First-principles data

- vapor-phase ligand metathesis of BBr3 with SiH2Cl2 giving BHBr2 and SiHBrCl2: ωB97X-D3(BJ) length of the first reactant's boron–bromine bond undergoing reaction 1.89 angstrom, BO_Mayer(B–Br) of the reacting bond in reactant 1 1.38, Hirshfeld stockholder charge of the first reactant's boron atom 0.09 e, reacting Si-H bond distance in reactant 2 1.47 angstrom, Mayer bond order (MBO) of the reactive Si–H bond in the second reactant 0.94, Si Hirshfeld charge (reactant 2) 0.35 e
- the transition state of the gas-phase ligand exchange TaBr5 + BCl3 → TaBr4Cl + BBrCl2, singlet path, step 2 of 2: ωB97X-D3(BJ) boron–bromine distance for the bond that the reaction forms 2.00 angstrom, bond order (Mayer) of the B–Br bond formed on going from reactants to products 1.01
- transition state for the gas-phase ligand-exchange reaction BBr3 + BCl3 → BBr2Cl + BBrCl2, step 2 of 2 on the singlet surface: ωB97X-D3(BJ) B-Br internuclear distance for the bond broken in going from reactants to products 2.31 angstrom, MBO of the B–Br bond that breaks in the reaction 0.59, B-Cl internuclear distance for the bond broken in going from reactants to products 2.26 angstrom, MBO of the B–Cl bond that breaks in the reaction 0.49, boron–chlorine distance for the bond that the reaction forms 1.86 angstrom, bond order (Mayer) of the B–Cl bond formed on going from reactants to products 0.99